Calculated properties

We ran DFT-PBEsol on AgCuO [No. 67] and found that its enthalpy of formation is -0.27 eV atom⁻¹.